First-principles data

HfO4Si (I41/amd), F(O)–v(Hf) pair, charge 0, spin 1/2, about C1 symmetry, nucleus: F with 1 Si at 1.62 Å and 1 Hf at 2.46 Å, part of the defect, 3.14 Å from the atom with the most spin by PBEsol on HSE06 geometries (remark: this charge is never the stable one; in a test radical the isotropic part was over 25% off the all-electron value) -> ¹⁹F isotropic hyperfine interaction A_iso -2.70 MHz, ¹⁹F axial hyperfine parameter (A∥ − a_iso)/2 1.88 MHz
HfO4Zr (Pc), v(O)–H(i) pair, O site, CN = 1 Hf + 2 Zr, ⟨d⟩ = 2.11 Å, M = 1 μB (q = -2) and 0 μB (q = -3) by r2SCAN + one-dimensional multiphonon theory with HSE06 coupling (remark: one charge would lose its carrier to a band; such values missed their lab check badly, and real capture can be far faster) -> electron-capture cross section of the -2 charge state at room temperature, direct multiphonon process 1.2e-23 cm²
MoP (P-6m2), N trapped at a vacancy of P, N next to 6 Mo, including the vacancy's formation, N taken from NH3 with release of H2, removed P referred to the pure element by RPBE on rescaled r2SCAN geometries (remark: not checked against measurements) -> heat of solution without zero-point correction 3.23 eV, energy of solution corrected for zero-point vibrations using r2SCAN frequencies 2.79 eV
reaction Ti(N(CH3)2)2Cl2* → Ti(N(CH3)2)Cl2* + N(CH3)2* on Al-terminated γ-TiAl(110) precovered with 3.7 CH3CH(CH2)CH3 per nm², slab cell with a surface area of 1.37 nm² by harmonic transition-state theory on r2SCAN+rVV10//rev-vdW-DF2 (remark: the same calculation in rev-vdW-DF2 missed its lab check on clean surfaces' barriers; the surface itself rearranges; the layer rearranges into a higher form than its reference, and a lower one may exist; may include a further rebuilding of the surface; the slab's lower magnetic state isn't used; may be too fast, as any rise to the separated fragments isn't counted) -> log10 k_fwd (s⁻¹) at 200 °C -13.2, log10 k_fwd (s⁻¹) at 300 °C -9.5, log10 k_fwd (s⁻¹) at 400 °C -6.8, log10 of the reactive sticking coefficient at 300 °C, neglecting site blocking by the layer -22.7
gaseous In2(C2H6NO)2(Et)4 in the saturated vapor over solid In2(C2H6NO)2(Et)4 (C2H6NO has SMILES NCC[O-]), molecular crystal, space group P21/c, 2 formula units per primitive cell, hypothetical packing copied from the Al analogue by r2SCAN-D4//rev-vdW-DF2 (remark: the same calculation in rev-vdW-DF2 missed its lab check on differences between like compounds; melting and decomposition are ignored; this method overstates metal-organics' vapor pressures, on average over tenfold) -> mole fraction in the saturated vapor at a total pressure of 1 Torr 1
reaction Mo(CH2CHCH2)Cp(CO)2* → Mo(CH2CHCH2)Cp(CO)* + CO* on Mo(110) precovered with 9.1 NH per nm², slab cell with a surface area of 1.75 nm² by RPBE//rev-vdW-DF2 (remark: the layer has a lower arrangement that the search missed) -> transition-state energy referenced to the vapour-phase reactant 1.52 eV, transition-state energy relative to that on the clean surface, both referenced to the gas phase 3.44 eV
HfO2 (polar orthorhombic, No. 29) doped with Mg and Ta on 3.12% and 6.25% of the cation sites respectively, 0 GPa, Hf29Ta2MgO64 quasirandom supercell, single configuration by r2SCAN+rVV10 -> ρ 10.389 g/cm3, effective polar optical phonon frequency 310 cm⁻¹
β-phase Si3N4 (10-10) surface functionalized with NH2 at 4.5 groups/nm² and NH at 4.5 groups/nm², etch step (*N)2SiF2 + HF(g) + HF(g) → (*N)SiF3 + *NH + HF(g) (HF breaking the Si-N back bond, with a second HF as the proton's relay; once the site has reacted with 1 HF), A_cell = 1.32 nm² by r2SCAN+rVV10 (remark: not checked against measurements; a proton is already shared or passed in the adsorbed state) -> total binding energy of the two coadsorbed reactants relative to the free molecules and surface (negative if bound) -1.92 eV
reactant complex of the gas-phase oxidative addition Ir(EtCp) + Cl2 → Ir(EtCp)Cl2, 2S+1 = 3 by ωB97X-D3(BJ) -> S − S(separated reactants) at 298 K and 1 bar -126.8 J/(mol K), q_Hirshfeld (first reactant fragment) 0.01 e, excess of spin-up over spin-down electrons on the first reactant's atoms 1.98
ZrN(100) slab, initially bare, with Cl surface coverage of 7.2 atoms per square nanometre, 0.84 nm² slab cell by r2SCAN+rVV10 -> Φ 5.81 eV, Δφ vs. the unmodified surface 3.53 eV
hydroxylated hexagonal La2O3(0001), with 10.0 OH per nm², band of the O-H stretch of OH bonded to two La (one mode per cell) at the reacting site after the step O-H* + HfCl4 → O-HfCl3* + HCl, 1.2 nm² cell by rev-vdW-DF2 (remark: not checked against measurements; one of several forms of this termination; the product may have lower forms) -> infrared band strength per cell for out-of-plane polarisation 6.3 km/mol
amorphous ZrF4, reaction Zr* + 4 F* + 3 HBr(g) → Zr vacancy + ZrFBr3(g) + 3 HF(g) at a top Zr atom (originally bonded to 6 F), 1.39 nm² slab cell by RPBE//r2SCAN+rVV10 (remark: r2SCAN+rVV10 missed its lab check on which materials etch; one site of one small amorphous model) -> overall reaction energy per removed atom 2.04 eV
H⁺ release from [Hg(C2H7NO)(H2O)3]²⁺ yielding [Hg(C2H7NO)(OH)]⁺ + 2 H2O in water, ligand, in any protonation state: ethanolamine by r2SCAN-D4/SMD//B3LYP-D4 with no outer waters and a literature proton hydration energy (remark: the same calculation in ωB97M-V/SMD missed its lab check; the method's mean absolute error on like measurements is 4.0 log units) -> pKa (25 °C) -5.0
zincblende GaP (F-43m), Ti(Ga) defect, charge 0, spin 1/2, about D2 symmetry, nucleus: P with 4 Ga at 2.36 Å, 5.96 Å from the atom with the most spin, mean of 4 alike by PBEsol on HSE06 geometries (remark: another electronic state than HSE06's) -> Voronoi spin population of the atom 0.002 electrons
Rh_i in amorphous Ga2O3, q = -1, midgap Fermi level, mean over the most stable site in each supercell by PBEsol on r2SCAN geometries (remark: not checked against measurements; a learned potential made the glass; charge or spin leaves the guest in some cells; this method may prefer other sites) -> solution energy with respect to elemental bulk Rh 3.02 eV, dissolution energy with respect to a free Rh atom -3.65 eV
H-terminated Si(100)-(2×1) with one H per dimer atom, reaction Si-H* + TaCl5 → Si-Cl* + TaHCl4 (ligand's swap with surface hydrogen), A_cell = 1.18 nm² by transition-state theory on HSE06-D3(BJ)//r2SCAN+rVV10 with a ωB97M-V cluster correction (remark: not checked against measurements) -> log10(kf/s⁻¹) at 300 °C starting from the adsorbed pre-reaction complex 3.0, log10(kf/s⁻¹) at 400 °C starting from the adsorbed pre-reaction complex 4.4
reaction Si(CH3)2(N(CH3)2)* → Si(CH3)(N(CH3)2)* + CH3* on W(110) by optB88-vdW//rev-vdW-DF2 (remark: not checked against measurements) -> reaction energy E_rxn, non-interacting separate adsorbates -0.45 eV
Al3Ru2 (I4/mmm), Be(Ru) defect, element-rich limits at μi = μi(pure element) or where a vacancy formation energy reaches zero, other compounds neglected by PBEsol on r2SCAN geometries (remark: not checked against measurements) -> defect formation energy of dissolved Be, Ru-rich chemical potentials, bulk Be reference 1.83 eV, defect formation energy of dissolved Be, Al-rich chemical potentials, bulk Be reference 0.15 eV
Ni on Mo's site beside an adatom of H in free-standing monolayer 2H-MoS2 by rev-vdW-DF2 (remark: such values missed their lab check) -> (1+/0) level relative to the valence band maximum 0.26 eV, (1+/0) level's depth below the conduction band minimum 1.47 eV, (+1/0) transition level referenced to vacuum -5.90 eV, (0/1-) level relative to the valence band maximum 1.18 eV, (0/1-) level's depth below the conduction band minimum 0.55 eV, (0/-1) transition level referenced to vacuum -4.98 eV
amorphous Ga-Zn oxide (Ga:Zn = 1:2), Zn atom (with a share of the trapped electrons; neighbours O at 2.03 and 2.05 Å; nearest metal Zn at 2.64 Å; 2.63 Å from the defect) at interstitial H (charge -1; as a hydroxyl; nearest metals Zn at 2.4 Å, Zn at 2.6 Å, Zn at 2.6 Å, Zn at 2.6 Å and Zn at 2.7 Å) by HSE06 on r2SCAN geometries (remark: such values missed their lab check; a learned potential made the glass; metals trap two of the electrons, and in HSE06 such forms are almost never as stable as charge +1; includes a lasting rearrangement of the glass) -> ⁶⁷Zn quadrupolar coupling constant C_Q 35.6 MHz, quadrupolar asymmetry parameter ηQ 0.47
single Mg atom adsorbed on monolayer MoSe2 by rev-vdW-DF2 (remark: the same calculation in r2SCAN+rVV10 missed its lab check on barriers) -> surface migration energy by the hopping mechanism, easiest direction 0.053 eV
a-InGaO (In:Ga = 1:1), O atom (bonded to 2 In and 1 Ga; to 2 In and 2 Ga without the defect; 2.76 Å from the defect) at an O vacancy (charge 0; the missing O was bonded to 3 In and 1 Ga; nearest metals In at 1.6 Å, In at 2.0 Å, Ga at 2.4 Å, In at 2.4 Å and In at 3.7 Å) by r2SCAN meta-GGA (remark: not checked against measurements; a learned potential made the glass; with the core hole its sign may differ) -> O 1s BE shift (initial state only) vs. mean O BE of the defect-free film 0.22 eV, O 1s BE shift (initial state only, same atom, defective minus pristine) 0.08 eV
product complex of the gas-phase ligand exchange Ta((CH3)3CN)(N(CH3)2)3 + Al(CH3)2Cl → Ta((CH3)3CN)(N(CH3)2)2Cl + Al(N(CH3)2)(CH3)2, spin multiplicity 1 by PW6B95-D3(BJ)//ωB97X-D3(BJ) (remark: not checked against measurements) -> enthalpy relative to the separated reactants at 298 K -197.6 kJ mol⁻¹
α-cristobalite SiO2(101) with 4.9 single silanols per nm², band of the O-H stretch of OH bonded to Hf and Si (one mode per cell) at the reacting site before the step Hf-O-H* + TiCl4 → Hf-O-TiCl3* + HCl (earlier: HfCl4 binds at O-H and loses Cl as HCl, then H2O replaces the grafted group's Cl with OH, releasing HCl (three times)), 1.6 nm² cell by DFT (PBEsol) (remark: not checked against measurements) -> infrared band strength per cell for out-of-plane polarisation 23 km/mol
bare, unpassivated (100) TiN, O atom (in CH3O; bonded to C, and to Ti of the surface) of the adsorbed product of the step MeOH → OMe* + H* (MeOH dissociates at a bond to H), adsorbed at a surface density of 0.86 × 10¹⁴ per cm² by r2SCAN on r2SCAN+rVV10 geometries (remark: the program warned about the relaxation's electronic state; the product may have lower forms) -> ground-state Bader charge of O -1.15 e, Bader charge on O in the core-hole state, including the charge of the hole -0.71 e, number of electrons gained by the adsorbate on core-hole formation from Bader analysis, which overestimates the charge transfer 0.41
the reaction Nb(CH3)3Cl2* → Nb(CH2)(CH3)2Cl2* + H* on Si-terminated NbSi2(10-12) precovered with 7.8 Cl per nm², 1.53 nm² cell by rev-vdW-DF2 (remark: this method missed its lab check on clean surfaces' barriers; the layer has a lower arrangement that the search missed; the surface itself rearranges; the layer rearranges into a higher form than its reference, and a lower one may exist; it binds differently on the clean surface) -> transition-state energy relative to that on the clean surface, both referenced to the gas phase 2.44 eV
TaSi2 (P6222), interstitial S, most stable site, S taken from H2S with release of H2 by PBEsol on rescaled r2SCAN geometries (remark: not checked against measurements) -> heat of solution without zero-point correction 5.07 eV, energy of solution corrected for zero-point vibrations using r2SCAN frequencies 5.00 eV
Ru (Fm-3m), Ir on Ru's site at the coherent twin boundary on (111) by r2SCAN meta-GGA (remark: this method missed its lab check) -> Δγ per 1% of sites (dilute random solution estimate) 7.4 mJ/m²
amorphous Ta2O5 surface at a coverage of 4.7 OH per nm², N atom (in C6H16HfN2; bonded to 2 C and Hf; one of 2 alike) of the adsorbed product of the step O-H* + O-Hf(NEtMe)3* → (O)2Hf(NEtMe)2* + HNEtMe (earlier: Hf(NEtMe)4 binds at O-H and loses NEtMe as HNEtMe), adsorbed at a surface density of 0.79 × 10¹⁴ per cm² by r2SCAN ΔSCF on r2SCAN+rVV10 geometries (remark: its lab check passed, but had no case like this; one small patch, and a learned potential made the glass; the surface is metastable, as it has a lower form; the product may have lower forms) -> BE(N 1s) relative to E_vac of the surface prior to adsorption (single-line experimental calibration) 402.43 eV
intermediate of Si-Ge bond oxidation by H2SO5 in water, computed on the Si(GeH3)2(OH)-GeH3 cluster model of SiGe, 3 further explicit waters, etchant at 1 mol/L, its parts already together, multistep oxidation; at this point: adduct by ωB97M-V/SMD//B3LYP-D4 -> Si–Ge(leaving group) Wiberg bond index 0.96, IAO partial charge of the central Si 0.53 e, IAO partial charge of the leaving germanium atom 0.24 e
(001)-oriented polar orthorhombic HfO2 (space group Pca2_1) between short-circuited titanium-terminated TiN(111) electrodes, 8 cation planes thick, rock-salt TiN strained to fit the film, abrupt single-domain model, polarization counted from cubic fluorite, with 1/2 O removed and 1/2 F added for each outermost cation at its top interface, polarized toward the top interface, at the interface that the polarization points toward by r2SCAN+rVV10 (remark: not checked against measurements) -> areal density of contacts between hafnium in the film and titanium in the electrode 29.3 per nm², shortest Hf(film)–Ti(electrode) distance 2.82 Å, average Hf(film)–Ti(electrode) contact distance 3.33 Å
Y_i in amorphous In2O3, q = +3 e, averaged over the simulation cells by r2SCAN meta-GGA (remark: not checked against measurements; a learned potential made the glass) -> activation barrier for moving 10 Å from the ground-state site 3.69 eV